Computed values

[a mean-field microkinetic model on RPBE//rev-vdW-DF2 (worse than guessing on published processes)] thermal Mo ALD on Mo(110) (MoO2(acac)2/purge/Si2H6/purge), doses: 10 Pa for 2 s then 100 Pa for 10 s, with 5 s purges, acac: acetylacetonate (remark: this model missed its lab check; the model has no sink for the precursor's carbon, so any that stays limits growth; no growth of Mo, with solid SiO2 favoured; that may be false, as this functional puts deposition too far uphill): net Mo growth per cycle at 100 °C = 0.00 atoms/nm², net Mo growth per cycle at 200 °C = 0.00 atoms/nm²